Q: What does r²SCAN give for Sr3Au4Al4 (I-43m)?
A: The elastic modulus c11 is 120 GPa, the elastic modulus c12 is 43.7 GPa and the elastic modulus c44 is 9.0 GPa.

Task: estimate the r²SCAN result for Zr3NiPd2Zn3 (P-62m).
Answer: mean Bader charge on zirconium atoms 1.62 e, mean Bader charge on nickel atoms -0.88 e, mean Bader charge on palladium atoms -1.62 e and mean Bader charge on zinc atoms -0.25 e